r2SCAN+rVV10 gives CrNi5Zn4 (space group P4/mmm) (remark: doubtful: it includes the strain energy of another functional's geometry) a formation energy of -0.14 eV/atom.

GGA-PBEsol gives the (100) surface plane of Cu2Ru3O8 (copper ruthenium oxide) (space group C2/m) (9.4 Å slab) a magnetic moment of 0.09 μB/atom.

WC predicts that the point defect Ar_i[0] in AuAlS2 (gold aluminum sulfide) (space group R-3m) (64-site supercell, all Δμ = 0 relative to the elemental phases) (remark: doubtful: it includes the strain energy of another functional's geometry) has a formation energy of 2.21 eV.

PET-OMAD-S (machine-learned potential) predicts that the point defect Ta_Sb[0] in TaPd9Sb2 (tantalum palladium antimonide) (space group P4/mmm) (24-site supercell, all Δμ = 0 relative to the elemental phases) has a formation energy of 0.07 eV.

PET-OMat-S (machine-learned potential) gives S4Se3Sn6Te (space group P1) a transverse speed of sound in a polycrystal of 1.209 km/s and an elastic Debye temperature of 132.0 K.

r2SCAN+SOC predicts that BaLaPt8B2 (barium lanthanum platinum boride) (space group P6/mmm) has a density of states within about 0.4 eV of the Fermi level of 0.422 states/eV per atom.

HSE predicts that the (11-20) surface of Cd2HgO3 (space group R-3m) (5.1 Å film) has a computed band gap of 1.79 eV.

GGA-PBEsol predicts that the (010) surface plane of Ru-Pt-Ni compound Ru3Pt2Ni (space group Cm) (6.8 Å slab) has a work function of 4.90 eV.